First-principles data

compound & space group & case & theory & remark & result \\
\hline
Zn₂FeSi & Fm3̄m & pressure: 12 GPa & DFT-LDA & doubtful & mean Fermi velocity 3.315 10⁵ m/s \\
LaYAl2O6 & I-42m & - & MACE-MPA-0 (machine-learned potential) & without LO-TO splitting & top optical phonon 738 cm⁻¹ \\